Calculated properties

Compound & System & Functional & Remark & Result \\
\hline
Ta₂O₅ in the amorphous state & reaction Ta-O + NH3 → Ta-NH2 + H-O of one molecule with one Ta-O bond, single typical site: bond length 2.13 Å, Ta under attack with 6 O neighbors, departing O with 3 Ta neighbors and angles to the bond of 98° and 147° & r²SCAN+rVV10 & this method missed its lab check on reaction energies; a learned potential made the glass; other bonds change too; the search is unsure in glasses with a metal; the attacked bond doesn't fully break & reaction free energy ΔG (T = 25 °C, p = 1 bar for each gas) 1.69 eV; reaction free energy ΔG (T = 400 °C, p = 1 bar for each gas) 2.36 eV; reaction free energy ΔG (T = 900 °C, p = 1 bar for each gas) 3.22 eV \\
porous OSG (SiCOH) with CH3/Si = 2/3 (Si₂₇C₁₈O₄₅H₅₄ cell) & reaction Si-CH3 + H2O → Si-OH + CH4 of one molecule with one Si-CH3 bond, representative scissile bond of 1.84 Å, attacked Si center bearing 3 O and 1 C, departing C bearing 3 H and 1 Si, angled 111°, 111° and 111° from that bond & r²SCAN+rVV10 & this method missed its lab check on reaction energies; the glass is a bond-switching model & Gibbs free energy of reaction at 25 °C with the byproduct released to the gas phase and each gas at 1 bar -1.08 eV; Gibbs free energy of reaction at 400 °C with the byproduct released to the gas phase and each gas at 1 bar -1.00 eV; Gibbs free energy of reaction at 900 °C with the byproduct released to the gas phase and each gas at 1 bar -0.89 eV \\